At the r²SCAN level, a Ga atom (bonded to 5 O; 2.94 Å from the defect) at an O vacancy with one H 2.9 Å away (charge -1; as H on metal; the missing O was bonded to 3 Ga; the metals nearest to the vacant site are Ga at 1.3 Å, Ga at 1.6 Å, Ga at 2.6 Å, Ga at 3.5 Å and Ga at 3.5 Å) in amorphous Ga2O3 (a-Ga2O3) (remark: not checked against measurements; a learned potential made the glass; metals trap two of the electrons; without the cell's charged background, about 0.2 eV higher per unit of positive charge; with the core hole its sign may differ) shows an initial-state chemical shift of the Ga 1s binding energy from its mean in the defect-free film of -0.24 eV and a defect-induced initial-state shift in the Ga 1s binding energy of the same atom of -0.07 eV. According to r²SCAN, a Ga atom (bonded to 4 O; 2.88 Å from the defect) at interstitial H (charge +1; as a hydroxyl; nearest metals Ga at 2.4 Å, Ga at 2.6 Å, Ga at 2.9 Å, Ga at 2.9 Å and In at 3.1 Å) in non-crystalline In-Ga oxide of metal composition In:Ga = 1:5 (remark: not checked against measurements; a learned potential made the glass; includes a lasting rearrangement of the glass; without the cell's charged background, about 0.2 eV higher per unit of positive charge; with the core hole its sign may differ) has an initial-state chemical shift of the Ga 1s binding energy from its mean in the defect-free film of -0.16 eV and a defect-induced initial-state shift in the Ga 1s binding energy of the same atom of 0.07 eV. According to r²SCAN, a Ga atom (bonded to 4 O; to 5 O without the defect; 2.51 Å from the defect) at an O vacancy with one H 2.6 Å away (charge -1; as H on metal; the missing O was bonded to 3 In and 1 Ga; the metals nearest to the vacant site are In at 1.7 Å, Ga at 2.2 Å, In at 2.2 Å, Ga at 2.5 Å and Ga at 3.5 Å) in non-crystalline In-Ga oxide of metal composition In:Ga = 2:1 (remark: not checked against measurements; a learned potential made the glass; metals trap two of the electrons, and in HSE06 such forms are almost never as stable as charge +1; without the cell's charged background, about 0.2 eV higher per unit of positive charge; with the core hole its sign may differ) has an initial-state chemical shift of the Ga 1s binding energy from its mean in the defect-free film of 0.37 eV and a defect-induced initial-state shift in the Ga 1s binding energy of the same atom of 0.58 eV. At the r²SCAN level, a Ga atom (bonded to 4 O; to 5 O without the defect; 2.32 Å from the defect) at an O vacancy holding two H (charge +2; as one H on metal and a hydroxyl; the missing O was bonded to 2 In, 1 Ga and 1 Zn; nearest metals In at 2.2 Å, Zn at 2.2 Å, In at 2.3 Å, Ga at 2.3 Å and In at 3.4 Å) in amorphous In-Ga-Zn-O (In:Ga:Zn = 5:1:3) (remark: not checked against measurements; a learned potential made the glass; without the cell's charged background, about 0.2 eV higher per unit of positive charge; with the core hole its sign may differ) shows an initial-state chemical shift of the Ga 1s binding energy from its mean in the defect-free film of 0.34 eV and a defect-induced initial-state shift in the Ga 1s binding energy of the same atom of 0.42 eV. At the r²SCAN level, a Ga atom (bonded to 4 O; 3.59 Å from the defect) at an O vacancy holding two H (charge 0; as two H on metals; the missing O was bonded to 1 In, 1 Ga and 1 Zn; nearest metals Zn at 1.8 Å, Ga at 2.1 Å, In at 2.6 Å, Ga at 3.1 Å and Ga at 3.2 Å) in amorphous In-Ga-Zn-O (In:Ga:Zn = 1:2:1) (remark: not checked against measurements; a learned potential made the glass; with the core hole its sign may differ) shows an initial-state chemical shift of the Ga 1s binding energy from its mean in the defect-free film of -0.10 eV and a defect-induced initial-state shift in the Ga 1s binding energy of the same atom of -0.03 eV. At the r²SCAN level, a Ga atom (bonded to 4 O; 3.82 Å from the defect) at interstitial H (charge -1; as H on metal; nearest metals Zn at 1.6 Å, Zn at 1.8 Å, Zn at 2.6 Å, Ga at 2.9 Å and Ga at 3.4 Å) in amorphous In-Ga-Zn-O (In:Ga:Zn = 1:3:6) (remark: not checked against measurements; a learned potential made the glass; usually not the lowest form at this charge; includes a lasting rearrangement of the glass; without the cell's charged background, about 0.2 eV higher per unit of positive charge; with the core hole its sign may differ) shows an initial-state chemical shift of the Ga 1s binding energy from its mean in the defect-free film of -0.04 eV and a defect-induced initial-state shift in the Ga 1s binding energy of the same atom of -0.12 eV. At the r²SCAN level, a Ga atom (bonded to 5 O; 2.98 Å from the defect) at interstitial H (charge +1; as a hydroxyl; nearest metals Ga at 2.4 Å, Ga at 2.5 Å, In at 2.5 Å, Ga at 2.6 Å and In at 2.8 Å) in non-crystalline In-Ga oxide of metal composition In:Ga = 1:2 (remark: not checked against measurements; a learned potential made the glass; without the cell's charged background, about 0.2 eV higher per unit of positive charge; with the core hole its sign may differ) shows an initial-state chemical shift of the Ga 1s binding energy from its mean in the defect-free film of 0.20 eV and a defect-induced initial-state shift in the Ga 1s binding energy of the same atom of 0.09 eV. According to r²SCAN, a Ga atom (bonded to 5 O; to 4 O without the defect; 3.76 Å from the defect) at an O vacancy holding two H (charge 0; as two H on metals; the missing O was bonded to 2 Ga and 1 Zn; nearest metals Ga at 1.8 Å, Ga at 2.4 Å, Zn at 2.6 Å, Ga at 3.0 Å and Ga at 3.6 Å) in amorphous In-Ga-Zn-O (In:Ga:Zn = 1:4:1) (remark: not checked against measurements; a learned potential made the glass; includes a lasting rearrangement of the glass; with the core hole its sign may differ) has an initial-state chemical shift of the Ga 1s binding energy from its mean in the defect-free film of -0.17 eV and a defect-induced initial-state shift in the Ga 1s binding energy of the same atom of -0.44 eV. According to r²SCAN, a Ga atom (bonded to 4 O; to 5 O without the defect; 3.92 Å from the defect) at an O vacancy with one H 6.8 Å away (charge +1; as H on metal; the missing O was bonded to 2 In, 1 Ga and 1 Zn; the metals nearest to the vacant site are Zn at 1.9 Å, In at 1.9 Å, Ga at 2.3 Å, In at 2.5 Å and In at 3.4 Å) in amorphous In-Ga-Zn oxide (In:Ga:Zn = 3:2:1) (remark: not checked against measurements; a learned potential made the glass; includes a lasting rearrangement of the glass; without the cell's charged background, about 0.2 eV higher per unit of positive charge; with the core hole its sign may differ) has an initial-state chemical shift of the Ga 1s binding energy from its mean in the defect-free film of -0.08 eV and a defect-induced initial-state shift in the Ga 1s binding energy of the same atom of 0.22 eV. According to r²SCAN, a Ga atom (bonded to 4 O; 3.36 Å from the defect) at interstitial H (charge -1; as H on metal; nearest metals In at 1.7 Å, Ga at 2.7 Å, In at 2.8 Å, Ga at 2.8 Å and Ga at 3.4 Å) in non-crystalline In-Ga oxide of metal composition In:Ga = 1:1 (remark: not checked against measurements; a learned potential made the glass; usually not the lowest form at this charge; without the cell's charged background, about 0.2 eV higher per unit of positive charge; with the core hole its sign may differ) has an initial-state chemical shift of the Ga 1s binding energy from its mean in the defect-free film of -0.03 eV and a defect-induced initial-state shift in the Ga 1s binding energy of the same atom of -0.02 eV. According to r²SCAN, a Ga atom (bonded to 4 O; 2.87 Å from the defect) at interstitial H (charge -1; as a hydroxyl; nearest metals Zn at 2.4 Å, Zn at 2.5 Å, In at 2.6 Å, Ga at 2.9 Å and Ga at 3.3 Å) in amorphous In-Ga-Zn-O (In:Ga:Zn = 2:3:1) (remark: not checked against measurements; a learned potential made the glass; metals trap two of the electrons, and in HSE06 such forms are almost never as stable as charge +1; includes a lasting rearrangement of the glass; without the cell's charged background, about 0.2 eV higher per unit of positive charge; with the core hole its sign may differ) has an initial-state chemical shift of the Ga 1s binding energy from its mean in the defect-free film of 0.11 eV and a defect-induced initial-state shift in the Ga 1s binding energy of the same atom of 0.07 eV. At the r²SCAN level, a Ga atom (bonded to 4 O; 3.38 Å from the defect) at interstitial H (charge -1; as H on metal; nearest metals Zn at 1.7 Å, Zn at 1.7 Å, Ga at 3.1 Å, Ga at 3.2 Å and Ga at 3.4 Å) in amorphous Ga-Zn oxide (Ga:Zn = 1:1) (remark: not checked against measurements; a learned potential made the glass; usually not the lowest form at this charge; without the cell's charged background, about 0.2 eV higher per unit of positive charge; with the core hole its sign may differ) shows an initial-state chemical shift of the Ga 1s binding energy from its mean in the defect-free film of -0.33 eV and a defect-induced initial-state shift in the Ga 1s binding energy of the same atom of -0.04 eV.